Calculated properties

Formula	Symmetry	Theory	Formation energy per atom [eV atom⁻¹]	measured
orthorhombic SrY₄Pt₄Au	Cmcm, orthorhombic	r2SCAN+rVV10	-1.17	-
orthorhombic MgH₂F₄	Pnnm, orthorhombic	r2SCAN+rVV10	-2.60	-
rhombohedral ZnPtF₆	R3̄, rhombohedral	DFT-r2SCAN	-1.96	-
BaLuSnSe	Cmcm	DFT-r2SCAN	-1.44	-
trigonal Nd₂O₂(CN₂)	P3̄m1, trigonal	DFT-r2SCAN	-2.29	-
Na2BaMg(PO4)2	P-3m1	DFT-r2SCAN	-2.80	-
rhombohedral La₃Fe₂H₁₅	R3m, rhombohedral	DFT-r2SCAN	-0.44	-
tetragonal LiYF₄	-	rVV10	-3.93	-
C15 CaIr₂	-	DFT-r2SCAN	-0.53	-
trigonal NaAgSc₂O₄	P3̄m1, trigonal	DFT-r2SCAN	-2.81	-
zircon-type ScPO4	I41/amd	DFT-r2SCAN	-3.16	-
trigonal CaBeO₂	P3₁21, trigonal	DFT-r2SCAN	-3.06	-
rhombohedral Ba₂HgTeO₆	R3̄, rhombohedral	r2SCAN+rVV10	-2.01	-
hexagonal RaIr₂	P6/mmm, hexagonal	DFT-PBE	0.04	-
hexagonal Zr₃Mn₃BAs₂	P6̄2m, hexagonal	DFT-r2SCAN	-0.76	-
rhombohedral YCuTe₂	R3̄m, rhombohedral	DFT-r2SCAN	-0.88	-
La4Rh7Tl6	Im-3m	DFT-r2SCAN	-0.43	-
monoclinic CaLaI₅	P2/m, monoclinic	r2SCAN+rVV10	-1.72	-
calcite-type ScBO₃	-	BEEF-vdW	-3.04	-
monoclinic LaAu₃O₆	C2/m, monoclinic	r2SCAN+rVV10	-1.14	-
monoclinic BiScGeTe₄	P2₁/m, monoclinic	r2SCAN+rVV10	-0.59	-
orthorhombic PmIr₃Si₂	Imma, orthorhombic	DFT-r2SCAN	-1.04	-
trigonal ThAl₂Si₂	P3̄m1, trigonal	DFT-r2SCAN	-0.34	-
α-SnS	Pnma, orthorhombic	DFT-r2SCAN	-0.41	formation enthalpy -100.42 kJ/mol (298 K)